{"compound": "2H-TaS2", "space_group": "P63/mmc", "system": "As substituting for Ta, 1 in 8", "method": "HSE06+D3(BJ)", "substitution energy [eV]": 4.69}
{"compound": "InCo2U2", "space_group": "P4/mbm, tetragonal", "system": "(100) surface plane, film thickness 3.7 Å", "method": "PBEsol", "surface energy [J/m²]": 1.90}
{"compound": "tetragonal WO3", "space_group": "P4/ncc", "method": "DSH", "theoretical widest gap near the Fermi level [eV]": 3.013, "theoretical gap between filled and empty levels [eV]": 3.013, "experiment": "WO3 (P21/c): band gap = 2.7 eV"}
{"compound": "BiBa5As2", "space_group": "I4/mcm, tetragonal", "system": "point defect Va_Bi^{0}, 32-atom host supercell", "method": "PBEsol", "remark": "doubtful: it relaxed to a cell whose proportions differ from the given one's by over 8%", "density of states within about 0.4 eV of the Fermi level [states/eV per atom]": 0.711}
{"compound": "UOSe", "space_group": "P4/nmm, tetragonal", "system": "(100) surface plane, film thickness 5.7 Å", "method": "r2SCAN", "largest spin moment on one atom [μB]": 2.164}
{"compound": "Mn2FeTaO6", "space_group": "R3", "method": "r²SCAN+rVV10", "largest spin moment on one atom [μB]": 4.278}
{"compound": "CaSrSi", "space_group": "P31m, trigonal", "system": "point defect Ca_Sr^{0}, 27-atom host supercell", "method": "GAM", "theoretical gap between filled and empty levels [eV]": 0.000}
{"compound": "ordered Hf2In0.5Ga0.5", "space_group": "P4/mcc, tetragonal", "system": "point defect Hf_Ga^{0}, 24-atom host supercell", "method": "optB88-vdW", "density of states within about 0.4 eV of the Fermi level [states/eV per atom]": 0.850}
{"compound": "Ga3AlGe4Se4", "space_group": "Pm, monoclinic", "method": "r²SCAN+D3(BJ)", "hole mass (harmonic mean over directions) [m_e]": 0.202, "shear modulus (Hill average) [GPa]": 23.42, "Young's modulus (Hill average) [GPa]": 58.08, "energy of mixing from GaGeSe and AlGeSe in the R-3m structure [meV/atom]": -1.885, "Poisson's ratio (Hill average)": 0.240}
{"compound": "CdHg3STe3", "space_group": "Amm2", "system": "Ag substituting for Cd, 1 in 4", "method": "r²SCAN+rVV10", "substitution energy [eV]": 1.22}
{"compound": "ordered SiS1.5Se0.5", "space_group": "Cm, monoclinic", "system": "point defect As_S (site 2 of 3), substituted fraction x = 1/24", "method": "rVV10", "net spin moment of the cell [μB]": 1, "largest spin moment on one atom [μB]": 0.337}
{"compound": "SnIn2Ti5", "space_group": "I4/mmm, tetragonal", "system": "(100) surface plane, film thickness 6.2 Å", "method": "r2SCAN", "mean distance to the nearest neighbour [Å]": 2.873, "distance between the film's outermost nuclei [Å]": 4.498, "shortest distance between two atoms [Å]": 2.790}
{"compound": "C40 NbSi2", "space_group": "P6422", "method": "r2SCAN", "density of states within about 0.2 eV of the Fermi level [states/eV per atom]": 0.352}
{"compound": "Li3As", "space_group": "P63/mmc, hexagonal", "system": "point defect Li_i^{0}, 24-atom host supercell", "method": "HSE06", "remark": "doubtful", "theoretical widest gap near the Fermi level [eV]": 0.638, "net spin moment of the cell [μB]": 0.500, "largest spin moment on one atom [μB]": 0.012}
{"compound": "ScSeS", "space_group": "C2/m, monoclinic", "system": "point defect Sc_Se^{0}, 36 atoms per supercell, pure elements as reference", "method": "r2SCAN", "defect formation energy [eV]": -1.33}
{"compound": "V2Hf2C3", "space_group": "C2/m, monoclinic", "system": "(001) surface plane, film thickness 14.9 Å", "method": "HISS", "remark": "doubtful: it includes the strain energy of another functional's geometry", "surface energy [J/m²]": 1.91}
{"compound": "Ge15C", "space_group": "P1, triclinic", "system": "point defect Va_Ge^{0} (site 3 of 15), Ge-rich environment, 32 atoms per supercell", "method": "PBEsol", "defect formation energy [eV]": 1.87}
{"compound": "Cd2GeSe4", "space_group": "I-42m, tetragonal", "method": "PBEsol", "remark": "without LO-TO splitting", "top optical phonon [cm⁻¹]": 277}
{"compound": "Ga2Ni4Y2Sr", "space_group": "C2/m, monoclinic", "system": "(001) surface plane, film thickness 7.8 Å", "method": "HSE06", "remark": "doubtful", "density of states within about 0.2 eV of the Fermi level [states/eV per atom]": 0.518}
{"compound": "BaIrO5", "space_group": "P-1", "system": "(001) surface, 13.2 Å film", "method": "r²SCAN+D3(BJ)", "density of states within about 0.2 eV of the Fermi level [states/eV per atom]": 0.612}
{"compound": "MnW3B8", "space_group": "Pm", "method": "PBEsol", "theoretical band gap [eV]": 0.00}
{"compound": "SrRuO3", "space_group": "I4/mcm", "system": "Y substituting for Ru, 1 in 8", "method": "HISS", "net spin moment of the cell [μB]": 15, "largest spin moment on one atom [μB]": 1.762}
{"compound": "Pd3Te3Se", "space_group": "Cm, monoclinic", "method": "rVV10", "density of states within about 0.4 eV of the Fermi level [states/eV per atom]": 0.483, "energy of mixing from Pd3Te4 and Pd3Se4 in the R-3m structure [meV/atom]": 4.291}
{"compound": "NiScGe", "space_group": "Pnma, orthorhombic", "system": "(010) surface plane, film thickness 8.1 Å", "method": "PBEsol", "theoretical band gap [eV]": 0.00}